Simulation summary

Compound  Symmetry  System  Method  Remark  Result
Nb4PtZn  C2/m  -  PBE+rVV10L  -  computed energy gap 0.0 eV
orthorhombic ordered Cd₀.₂₅Zn₀.₇₅O  Amm2  -  PET-OMAD-S (machine-learned potential)  -  volume 13 Å3/atom
IrNi2Cu2  R-3m  -  revPBE  -  computed energy gap 0.0 eV
AuCl  P42/ncm  -  vdW-DF-C09  doubtful  me* 0.82 m0
AlB3Sb4  P-6m2  -  DFT (PBE)  -  electronic density of states near the Fermi level (within about 0.2 eV) 0.323 states/eV per atom
orthorhombic HfSiW₂O₁₀  Pmm2  -  PET-OMat-S (machine-learned potential)  -  volume 13 Å3/atom
trigonal CuZn₂O₃  P3m1  -  DFT (PBE)  -  electronic density of states near the Fermi level (within about 0.2 eV) 0.533 states/eV per atom
rhombohedral CuAlC₂O₆  R-3  (0001) biaxial strain, ε = +0.75%  DFT (PBEsol)  -  total energy per atom referenced to zero strain 0.925 meV per atom; mean biaxial stress (tension positive) 2.178 GPa
tetragonal SrFe₂PbO₆  P4/mmm  P = 4 GPa  DFT (LDA)  -  net spin moment 0.6 μB/atom
Na2PtH4  I4/mmm  +3% biaxial strain in the (100) plane, other dimensions held  DFT (PBE)  doubtful  orientationally averaged effective hole mass (harmonic average) 2.405 m0
cubic K₃ErI₆  Fm-3m  -  DFT (PBE)  -  formation enthalpy -1.4 eV/atom
monoclinic ErCrTaO₆  C2  -  PBE+U  -  a-axis lattice constant 10.97 Å; unit-cell edge length b 8.931 Å; length of lattice vector c 5.129 Å; interaxial angle β in the conventional cell 117.6 degrees
CPH₆F  -  atomically thin sheet  DFT (PBE)  -  computed energy gap 4.1 eV
Ga4TeSeS2  P3m1  -3.6% biaxial strain in the (0001) plane  PBE+D3(BJ)  -  out-of-plane strain normal to (0001) 2.285 %
WSnO4  P4/mmm  -  MACE-MPA-0 (machine-learned potential)  -  modulus of rigidity (Hill average) 92.08 GPa; aggregate Young's modulus Y (VRH) 247.6 GPa; Voigt-Reuss-Hill Poisson ratio ν_VRH 0.344; isotropic aggregate VP 6.412 km s⁻¹; aggregate shear-wave velocity VS 3.125 km s⁻¹; Debye temperature from elastic constants 473.5 K
tetragonal VMnZn₆  P4/mmm  (001) biaxial strain, ε = -1.6%  DFT (LDA)  -  electronic density of states near the Fermi level (within about 0.2 eV) 0.415 states/eV per atom; spin polarization around the Fermi energy 8.74 %; largest single-site spin moment (m_max) 1.905 Bohr magnetons; total energy per atom referenced to zero strain 4.261 meV per atom; mean biaxial stress (tension positive) -3.446 GPa